| Compound | Space group | System | experiment | Theory | net spin moment [μB/atom] |
|---|---|---|---|---|---|
| BiMnO3 | #161 | - | BiMnO3 (phase not stated): saturation moment per atom 0.72 μB (bulk, low temperature, per perovskite unit cell) | DFT-PBEsol | 0.80 |
| FeNi2 (110) | #139 | film thickness 8.9 Å | - | DFT (LDA) | 1.35 |